First-principles data

r2SCAN+SOC predicts that trigonal Ba1 Eu1 Ir1 Zn6 (space group P3m1) has a total magnetic moment per atom of 0.78 μB/atom. MVS gives hexagonal F3 P1 (space group P63) (under 3 GPa) (remark: doubtful) a conduction-band effective mass of 1.84 m0. N12 predicts that tetragonal Ga1 Ge2 Ni9 (space group P4/mmm) has a density of states N(E) averaged over approximately EF ± 0.4 eV of 0.951 states/eV per atom, a spin polarization around the Fermi energy of -3.64 % and a maximum site-projected spin moment of 0.053 Bohr magnetons. PET-OMat-S (machine-learned potential) predicts that monoclinic Al2 Pd2 Pt1 (space group C2) (remark: without LO-TO splitting) has an ω_max(Γ) of 372 cm⁻¹.